DFT results

| Crystal | Case | Theory | Remark | Result | measured |
|---|---|---|---|---|---|
| tetragonal CrB | - | HISS | - | computed band gap 0.00 eV | CrB (orthorhombic, Bf type, Cmcm): band gap 0 eV (metallic, no gap) |
| anti-CdI2-type Ta$_{2}$C | bismuth-on-tantalum substitution (BiTa), 1 in 18 | r²SCAN-L | doubtful: it includes the strain energy of another functional's geometry | substitution energy 5.56 eV | - |